Calculated properties

a shorted capacitor of tetragonal (P4mm) PbZr0.5Ti0.5O3 (001) between O-ended RuO2(101) electrodes (11 cation planes thick, ending in PbO, ordered alloy, rutile RuO2 strained to fit the film, single domain) was studied in r²SCAN+rVV10 (remark: not checked against measurements; the electrode is strained by up to 5.5%; an interface reacted), where its out-of-plane zero-field polarization of the structure in the film's middle equals 74.1 μC/cm², its electric displacement field in the film's middle equals 71.9 μC/cm² and its out-of-plane strain in the film's middle (relative to the bulk at the same in-plane lattice) equals -1.2 %.
Within PBE0-D3(BJ)//ωB97X-D3(BJ), the reaction SiH2(NH2)2(g) + e⁻ → SiH(NH2)2⁺(g) + H⁻(g) + e⁻ (remark: not checked against measurements) is found to have a thermochemical threshold energy at 0 K of 9.09 eV.
An O atom (bonded to 1 In, 1 Ga and 1 Zn at 1.80 to 2.14 Å) in amorphous indium gallium zinc oxide with an atomic ratio of In:Ga:Zn = 3:1:2 (defect-free, quenched sample 3) was studied in LAK on r²SCAN geometries (remark: such values missed their lab check; a learned potential made the glass), where its quadrupole coupling C_Q of ¹⁷O equals 4.58 MHz.
Within r²SCAN ΔSCF on r²SCAN+rVV10 geometries, a C atom (bonded to 3 H and Hf, and to Ru of the surface) of intact adsorbed HfCp2Me2 on (0001) face of ruthenium with 25% of its hcp hollows filled by oxygen in a 2×2 superstructure (coverage 0.99 per nm²) (remark: its lab check passed, but had no case like this; at best metastable, as a reacted form is lower) is found to have a core-level C 1s binding energy (from the Fermi level, calibrated to one measured line) of 283.95 eV.
wurtzite AlN with Mg on 16.7% of the cation sites and Zr on 16.7% of the cation sites ((0001) film at -2% biaxial strain, one quasi-random Al32Mg8Zr8N48 cell) was studied in DFT (LDA) (remark: the same calculation in r2SCAN+rVV10 missed its lab check), where its optical permittivity perpendicular to c equals 5.33 and its optical permittivity along c equals 5.57.
Within rev-vdW-DF2//r²SCAN+rVV10, the removal of one surface atom as CuCl2(g) on Cu(110) surface carrying 2.8 adsorbed chlorine atoms per nm², with no termination before adsorption (0.72 nm² cell) (remark: not checked against measurements; an upper bound) is found to have a removal energy (at the easiest site found, with any ligands taken from the surface) of 4.36 eV.
Within r²SCAN ΔSCF on r²SCAN+rVV10 geometries, a surface Mo atom (bonded to 10 Mo, and to B and Cl of the adsorbate; level with the adsorbate-free surface's top heavy atom; one of 2 alike) beside the adsorbed product of the step BCl3 → BCl2* + Cl* on bare Mo(110) (coverage 0.89 per nm²) (remark: its lab check passed, but had no case like this; the product may have lower forms) is found to have a core-level Mo 3d5/2 binding energy (from the Fermi level, calibrated to one measured line) of 227.76 eV, a core-level Mo 3d5/2 binding-energy shift (relative to the substrate's own line) of -0.14 eV, an initial-state part of the Mo 3d5/2 shift (relative to the substrate's own line) of -0.03 eV and a final-state (screening) part of the Mo 3d5/2 shift (relative to the substrate's own line) of -0.11 eV.
Fe_Ga in GaN (charge +1, 4 unpaired electrons, no free-carrier scattering, 1e20 defects/cm³, averaged over directions) was studied in PBEsol (partly with r²SCAN force constants) + T-matrix and Boltzmann transport (remark: the same calculation in r2SCAN missed its lab check on dopants that give free carriers; the defect's scattering is probably a little low; leaves out scattering by the defect's spin or reorientation; from a small supercell, whose images affect the defect strongly; sensitive to a small gap between the defect's levels), where its lattice thermal conductivity at 300 K (with only the defect's force-constant change) equals 110 W/(m K).